When the reaction H* + H* → H2(g) (recombinative desorption) at two bonded surface atoms (In-H and Sb-H) on otherwise bare InSb(110) (surface supercell of 1.80 nm²) is calculated with r2SCAN+rVV10, the Bader charge of the reacting Sb atom at the transition state is -0.32 e and the Bader charge of the reacting In atom at the transition state is 0.62 e.